Simulation summary

| crystal | space group | system | method | remark | reduction of the lattice thermal conductivity at 300 K [%] | added thermal resistivity at 300 K [m K/kW] |
|---|---|---|---|---|---|---|
| alpha-Al2O3 | No. 167 | Cr substituting for Al (CrAl), neutral, 3 unpaired electrons, 1e20 defects/cm³, averaged over directions | PBEsol (partly with r²SCAN force constants) + T-matrix and Boltzmann transport | the same calculation in r2SCAN missed its lab check; leaves out scattering by the defect's spin or reorientation | 5.8 | 1.7 |
| 4H-SiC | - | Bi substituting for Si (BiSi), 4H polytype, hexagonal (h) Si site, charge +1, no free-carrier scattering, 1e20 defects/cm³, averaged over directions | PBEsol (partly with r²SCAN force constants) + T-matrix and Boltzmann transport | the same calculation in r2SCAN missed its lab check on dopants that give free carriers; the defect's scattering is probably a little low; from a small supercell, whose images affect the defect strongly | 70 | 5.5 |
| wurtzite AlN | P63mc | Co on Al's site, charge -1, 3 unpaired electrons, no free-carrier scattering, 1e20 defects/cm³, averaged over directions | r²SCAN + T-matrix and Boltzmann transport | this method missed its lab check on dopants that give free carriers; the defect's scattering is probably a little low; leaves out scattering by the defect's spin or reorientation | 51 | 3.0 |
| C | Fd-3m | Pt on C's site, charge +2, no free-carrier scattering, 1e20 defects/cm³ | HSE06 (partly with r²SCAN force constants) + T-matrix and Boltzmann transport | the same calculation in r2SCAN missed its lab check on dopants that give free carriers; from a small supercell, whose images affect the defect strongly | 80 | 1.6 |